Calculated properties

crystal	system	functional	remark	result
dissociation of adsorbed H$_{2}$ into 2 adsorbed H on Rh(111) precovered with 2.5 MeCp per nm²	in-plane cell area 1.57 nm²	harmonic transition-state theory on rev-vdW-DF2	this method missed its lab check on clean surfaces' barriers; an adsorbed state may be short-lived; only a state on top of the layer, and a chemisorbed one may have been missed; it may split as it lands; no saddle, as the path falls straight to the products	log10 of the forward rate constant in s⁻¹ at 200 °C 10.5; log10 of the forward rate constant in s⁻¹ at 300 °C 10.4; log10 of the forward rate constant in s⁻¹ at 400 °C 10.4
HCOOH* → HCO* + OH* elementary step on iridium (211) with 1.6 acac ligands per square nanometre	1.82 nm² cell, acac: acetylacetonate	harmonic transition-state theory on rev-vdW-DF2	this method missed its lab check on clean surfaces' barriers; the layer rearranges into a lower form than its reference; the layer has a lower arrangement that the search missed; counts from the reactant's rearranged layer; the top may be too high, as its layer is in a higher form than the reactant's; the search may have missed a lower arrangement of the layer	log10 of the forward rate constant in s⁻¹ at 200 °C 5.2; log10 of the forward rate constant in s⁻¹ at 300 °C 6.3; log10 of the forward rate constant in s⁻¹ at 400 °C 7.1
the reaction HCOOH* → COOH* + H* on Mo(110) precovered with 2.7 N(CH3)2 per nm²	1.12 nm² cell	harmonic transition-state theory on RPBE//rev-vdW-DF2	-	log10 of the forward rate constant in s⁻¹ at 200 °C 12.3; log10 of the forward rate constant in s⁻¹ at 300 °C 12.5; log10 of the forward rate constant in s⁻¹ at 400 °C 12.7; lg(k$_{rev}$/s⁻¹) at 300 °C, site-normalised, unit coverages 3.4
reaction Ru(acac)2(CO)2* → Ru(acac)2(CO)* + CO* on Ru(0001) precovered with 5.0 CH3 per nm²	1.59 nm² cell, acac: acetylacetonate	harmonic transition-state theory on optB88-vdW//rev-vdW-DF2	the same calculation in rev-vdW-DF2 missed its lab check on clean surfaces' barriers; may be too fast, as any rise to the separated fragments isn't counted	log10 of the forward rate constant in s⁻¹ at 200 °C 10.2; log10 of the forward rate constant in s⁻¹ at 300 °C 10.7; log10 of the forward rate constant in s⁻¹ at 400 °C 11.0